DFT results

NaCaLuH₆ in P6̄, #174 ((0001) plane strained biaxially by -1.5%, remaining dimensions unchanged) was studied in r2SCANh, where its computed Eg equals 4.26 eV.
Within SevenNet-0+D3(BJ) (machine-learned potential), Hf₂GeS₄Se₂ in Cm, #8 (-1% [010] uniaxial strain) (remark: without LO-TO splitting) is found to have a highest phonon wavenumber at q = 0 (without LO–TO splitting) of 312 1/cm.
KAgPbF₆ in P312, #149 was studied in SevenNet-0 (machine-learned potential), where its bulk elastic modulus equals 25 GPa.
Within PBEsol, CsLi₅Bi₂ in P3m1, #156 is found to have a heat of formation of -0.49 eV atom⁻¹.
Within PBEsol, Pb₂Cd₂S₃Te in Pm, #6 (+1.5% [010] uniaxial strain) is found to have a V/N of 29.4 Å3/atom.
K₂SeI₄ in I4/mmm, #139 was studied in r2SCAN, where its lattice parameter along the a axis equals 8.161 angstrom, its c lattice constant equals 9.176 angstrom, its density ρ equals 3.612 g/cm3 and its mean nearest-neighbour (NN) spacing equals 3.070 angstrom.
Within r2SCAN, Mo5IrAl2 in P-4m2 is found to have a V/N of 15.0 Å3/atom.
Sc₃As₂S in Immm, #71 (biaxially strained by -1% in the (100) plane) was studied in r2SCAN (remark: without LO-TO splitting), where its highest phonon wavenumber at q = 0 (without LO–TO splitting) equals 289 1/cm.
Within r2SCAN, Sc₂NiZn in Fm3̄m, #225 is found to have a heat of formation of -0.43 eV atom⁻¹.
Na₃Ba₂CaP₂Bi in Amm2, #38 was studied in PET-MAD-S 1.6 (machine-learned potential), where its V/N equals 28.7 Å3/atom.
Within r2SCAN, Cu₄TeSe₅ in I4/m, #87 is found to have a DOS within ~0.2 eV of EF of 0.500 states/eV per atom, a Voigt–Reuss–Hill shear modulus of 35.90 GPa, a VRH Young's modulus of 94.46 GPa, an elastic modulus C11 of 144.7 GPa, an elastic modulus C12 of 59.25 GPa and an elastic modulus C13 of 54.69 GPa.
Within PBEsol, Cs2KCuF6 in Fm-3m (-2.4% biaxial strain in the (111) plane, other dimensions held) (remark: without LO-TO splitting) is found to have a highest phonon wavenumber at q = 0 (without LO–TO splitting) of 494 1/cm.
Within WC, La₂YLuO₆ in P2₁/c, #14 is found to have a direction-averaged hole mass mh (harmonic mean) of 1.054 m_e.
Within r2SCAN, Pb₄STe₃ in C2/m, #12 (-1.5% [010] uniaxial strain) is found to have a longest center-to-vertex distance in the Pb coordination polyhedron of 3.263 angstrom and a mean lateral strain ε_lat of 0.479 %.
B3NP2 in Imm2 was studied in PET-OMAD-S (machine-learned potential), where its frequency of the lowest Γ-point optical mode (negative values denote imaginary frequencies) equals 281.2 1/cm, its isotropic average of the lattice thermal conductivity tensor at room temperature equals 133.6 W/(m·K) and its direction-averaged lattice contribution to the thermal conductivity at room temperature with every element isotopically pure equals 140.0 W/(m·K).
Within HSE06, BaPdCdGa in R3m, #160 (-1% [0001] uniaxial strain) is found to have a V/N of 26.7 Å3/atom.